Task: estimate the r2SCAN+D4 result for Ca₂LiO₂Br in #166.
Answer: effective mass of electrons 0.55 m_0

Q: What does WC give for LiCaAs (lithium calcium arsenide) in #129?
A: The effective mass of electrons is 0.20 m_0.

Q: What does HSE06 hybrid DFT give for TiTa2C2 in Immm?
A: The bulk modulus K is 234 GPa.

Q: What does DFT (PBEsol) give for Cd₂GeSiAs₄ in #121?
A: The electronic density of states near the Fermi level (within about 0.2 eV) is 0.181 states/eV per atom.

Task: estimate the PET-OMAD-S (machine-learned potential) result for Mg₄TaPN₆ in #8.
Answer: Voigt–Reuss–Hill shear modulus 64.66 GPa, Young's modulus (Voigt–Reuss–Hill average) 167.7 GPa, Poisson's ratio from the Hill-averaged bulk and shear moduli 0.296, speed of sound (longitudinal, polycrystalline) 7.044 km s⁻¹, vt (polycrystal) 3.788 km s⁻¹ and Debye temperature ΘD from the average sound velocity 548.9 K

Task: estimate the DFT (PBEsol) result for intermetallic MoPt₃ in #59 ((100) plane strained biaxially by +1.6%, remaining dimensions unchanged).
Answer: electronic density of states near the Fermi level (within about 0.2 eV) 0.754 states/eV per atom, energy relative to the unstrained structure 16.03 meV per atom and avg. in-plane stress (+ = tension) 10.13 GPa

Q: What does DFT (PBEsol) give for Sn₇C (tin carbide) in #215?
A: The V/N is 29.3 Å^3/atom.

Task: estimate the r2SCAN meta-GGA result for TlGaF₆ (thallium gallium fluoride) in #148.
Answer: calculated density 6.048 g/cm³, mean nearest-neighbour distance 1.926 Å, unit-cell edge length a 5.109 Å, c 14.14 Å and mean distance d_avg of the 6 nearest atoms from the Tl site 2.172 Å

Q: What does DFT (PBEsol) give for Ru₂NiPtO₈ (ruthenium nickel platinum oxide) in #71 (at the lattice parameters of Ru₂PdPtO₈) (remark: doubtful)?
A: The net spin moment is 0.12 μB/atom.

Task: estimate the r2SCAN meta-GGA result for SrTi₂C₂ (strontium titanium carbide) in #139 (at the lattice parameters of SrMn₂C₂).
Answer: electronic density of states near the Fermi level (within about 0.2 eV) 0.482 states/eV per atom

Task: estimate the PET-OMAD-S (machine-learned potential) result for intermetallic Ti₂Al in #194.
Answer: V/N 16.1 Å^3/atom

Q: What does PET-OMat-S (machine-learned potential) give for Sn₆SiC in #156?
A: The minimum optical phonon frequency ω_min at the Γ point (imaginary modes negative) is 22.09 1/cm.